Computed values

CaPd2P2 in I4/mmm / optB88-vdW / frequency of the lowest Γ-point optical mode (negative values denote imaginary frequencies): 68.65 1/cm